| Formula | Space group | System | experimental value | Functional | Remark | Result |
|---|---|---|---|---|---|---|
| CoNiAl₂ | P2₁ | external pressure of 3 GPa | - | r²SCAN | - | cell volume per atom 11.7 Å^3/atom |
| Gd₃Pt₄Ge₆ | P2₁/m | - | - | PBE+U | - | heat of formation -0.87 eV/atom |
| InBN₂ | P-6m2 | - | - | PET-OMat-S (machine-learned potential) | doubtful: it includes the strain energy of another functional's geometry | heat of formation 1.13 eV/atom |
| NbZr₂GeO₈ | P-4m2 | - | - | PBEsol | - | heat of formation -2.74 eV/atom |
| LiW₂O₄ | Fd-3m | external pressure of 9 GPa | - | r²SCAN | - | density of electronic states g(E) within roughly 0.4 eV on either side of the Fermi level 0.357 states/eV per atom |
| Al4AsPSe3 | P-6m2 | - | - | r²SCAN | - | density of electronic states g(E) within roughly 0.2 eV on either side of the Fermi level 0.120 states/eV per atom |
| MgSnO2 | P21/m | -1% uniaxial strain along [010] | - | PBEsol | - | effective mass of electrons 0.63 m_0 |
| HfSn₂S₃Se₃ | Cm | - | - | rev-vdW-DF2 | - | heat of formation -0.75 eV/atom |
| Re₃B | Cmcm | +3% strain along [010], no Poisson relaxation | - | PBE | - | density of electronic states g(E) within roughly 0.2 eV on either side of the Fermi level 0.565 states/eV per atom; strain-induced change in total energy 18.79 meV/atom; σ (uniaxial, tension positive) 15.50 GPa |
| Fe₄Ir₂PtNi | C2/m | - | - | LAK | - | magnetization M 1.87 Bohr magnetons per atom |
| In₄PAs₃ | P-4m2 | - | - | PBEsol | - | cell volume per atom 27.3 Å^3/atom |
| SiO₂ (silicon dioxide) | P6₃22 | +1.5% equibiaxial strain in (11-20) | SiO2 (amorphous): electron mass = 0.5 m_e (film, tunnelling effective mass, thermally grown thin oxide, Fowler-Nordheim tunnelling) | PBE | - | effective mass of electrons 0.56 m_0 |
| SnGe | F-43m | - | - | PBEsol | - | arithmetic mean of the Voigt and Reuss shear moduli 30.38 GPa; Young's modulus (Voigt–Reuss–Hill average) 76.39 GPa; single-crystal elastic constant C11 81.72 GPa; single-crystal elastic constant C12 37.81 GPa; single-crystal elastic constant C44 37.76 GPa |
| MgMnO₂ | Cm | - | - | PBE | - | density ρ 3.658 g/cm^3; mean nearest-neighbour distance 1.993 Å; cell length a 5.638 Å; b lattice parameter 3.331 Å; c lattice constant 5.377 Å; lattice angle β of the conventional cell 90.30 degrees |
| Mo₂TiN₃ | P2/m | - | - | PBEsol | - | calculated band gap 0.00 eV |
| LiF | Fm-3m | +1.6% uniaxial strain along [001] | unstrained LiF (Fm-3m): electronic permittivity = 1.9 (table mostly at 300 K), refractive index = 1.445 (single crystal, at 193.5 nm) | LDA | - | wavenumber of the lowest-lying optical phonon at the Brillouin zone centre (negative if imaginary) 299.9 cm^-1; one-third of the trace of the high-frequency dielectric tensor 2.116; long-wavelength index of refraction (isotropic average) 1.454; optical anisotropy Δn (n_e − n_o) 0.004 |